A neutral W-on-Mo antisite (next to 3 S and 3 Te) in WMo2S5Te [P3m1] (36-atom cell, from the pure elements) was studied in HSE06 (remark: doubtful: it includes the strain energy of another functional's geometry), where its formation energy equals 0.4 eV.
The (001) surface of LaRuSn [C2/m] (19.9 Å film) was studied in BEEF-vdW (remark: doubtful: it includes the strain energy of another functional's geometry), where its surface energy equals 0.8 J/m2.
Ta substituting for Nb in 3R-NbSe2 [R3m] (14.3% Ta) was studied in HSE06+D3(BJ) (remark: doubtful: the cells may differ in a second way, such as a distortion that only some of them made, so their differences needn't come from the stated change), where its density of states within about 0.4 eV of the Fermi level equals 0.436 states/eV per atom.
Within SCAN, a neutral hafnium antisite on the iron site (Hf_Fe) in FeV₃Hf₂ [R-3m] (supercell size: 24 atoms, reference: pure elements) (remark: doubtful: it includes the strain energy of another functional's geometry) is found to have a formation energy of 1.7 eV.
Within LDA, the (1 0 1) face of rutile-type iridium oxide (film 7.7 angstroms in thickness) (remark: doubtful: it includes the strain energy of another functional's geometry) is found to have a surface energy of 2.2 J/m2.
Ta₁₀Ge₇ [P-31m] was studied in PET-MAD-S 1.6 (machine-learned potential), where its shear modulus (Hill average) equals 88.94 GPa, its Young's modulus (Hill average) equals 226.7 GPa, its elastic constant C11 equals 304.3 GPa, its elastic constant C12 equals 121.2 GPa, its elastic constant C13 equals 90.63 GPa and its elastic constant C33 equals 294.3 GPa.
Zn₄Rh₄MgLi₃ [Cm] was studied in r2SCAN+SOC, where its density of states within about 0.4 eV of the Fermi level equals 0.419 states/eV per atom.
The (11-20) face of Cd₄MgS₅ [R3m] (film 6.2 angstroms in thickness) was studied in r²SCAN, where its surface energy equals 0.5 J/m2.
The (110) surface of Y2CuGa [Fm-3m] (9.9 Å film) was studied in HSE06 (remark: doubtful: it includes the strain energy of another functional's geometry), where its surface energy equals 1.2 J/m2.
Within PBEsol, a neutral titanium monovacancy (V_Ti) (next to 4 Al and 8 Ti) in AlCuTi₄ [P4/mmm] (supercell size: 24 atoms, reference: pure elements) is found to have a formation energy of 2.4 eV.
PbRhZrLi [F-43m] was studied in PBEsol, where its volume equals 17 Å³/atom.
Substitutional lithium on the palladium site (Li_Pd) (next to 4 Ag and 8 Pd) in AgPd₄ [C2/m] (substitution level 1/28) was studied in HSE06 (remark: doubtful: it includes the strain energy of another functional's geometry), where its substitution energy equals -1.3 eV.
Within PBEsol, a neutral Ti interstitial in Ba2TiNbO6 [P4/mmm] (30-atom cell) is found to have a density of states within about 0.4 eV of the Fermi level of 0.328 states/eV per atom.
Within r2SCAN+D3(BJ), a 2D slab of Pd₂GeO₆ [C2/m] (layer count 3) is found to have a mean distance to the nearest neighbour of 1.951 Å, a height between the outermost atoms of 10.77 Å and a mean spacing of the layers of 4.396 Å.
VHfS₄ [P-3m1] was studied in HSE06+D3(BJ), where its density of states within about 0.4 eV of the Fermi level equals 0.053 states/eV per atom, its spin polarisation near the Fermi level equals 68.96 % and its largest spin moment on one atom equals 1.193 μB.
Within r²SCAN, Lu₂YLaO₆ [Pmn2₁] (remark: doubtful) is found to have a mean electron effective mass of 4.49 m_e.
Substitutional cadmium on the aluminum site (Cd_Al) in AlNi₂Nb [P6₃/mmc] (substitution level 1/8) was studied in r²SCAN, where its lattice constant a equals 4.045 Å, its lattice constant c equals 7.665 Å, its mean distance from the doped site to its 6 nearest neighbours equals 2.518 Å and its change in volume per atom equals 1.253 %.
Y3NpH8 [Pm-3m] was studied in r²SCAN (remark: not the ground state; doubtful: the cells may be in different spin or electronic states, so their differences needn't come from the stated change), where its net magnetic moment equals 0.3 μB/atom.
CuAgTlAlS4 [I-4] was studied in LDA (remark: doubtful: the gap is so narrow that the bands may be crossed or inverted), where its theoretical band gap equals 0.1 eV.
Ti2TaGe [P4/mmm] was studied in MGGAC, where its density of states within about 0.2 eV of the Fermi level equals 0.681 states/eV per atom and its mean Fermi velocity equals 3.089 10⁵ m/s.
Within r²SCAN, the (1 0 0) face of ZnNi₈Co₂ [C2/m] (film 18.2 angstroms in thickness) is found to have a theoretical band gap of 0.0 eV.
Cs2GeCl4Br2 [I4/mmm] was studied in PBEsol (remark: without LO-TO splitting), where its highest zone-center phonon frequency equals 294 cm-1.
Within PBEsol+DMFT, a neutral niobium monovacancy (V_Nb) (site 1 of 2) in edgarite (FeNb₃S₆) (40-atom supercell) is found to have a largest lasting moment of a d shell in the paramagnet of 2.709 μB and a largest instantaneous moment of a d shell of 2.900 μB.
CrTi₄Zr₂N₇ [I4/mmm] was studied in PBEsol (remark: not the ground state), where its bulk modulus equals 268 GPa.